First-principles data

| compound | symmetry | method | result |
|---|---|---|---|
| ScNb$_{3}$O$_{6}$ | R-3c, #167 | HSE06, of the electrons alone, at long wavelengths | double refraction 1.170; RI 2.957 |
| ordered Sn$_{0.2}$Si$_{0.8}$ | Cmcm, #63 | DFT-HSE06 | calculated E$_{g}$^dir 0.94 eV |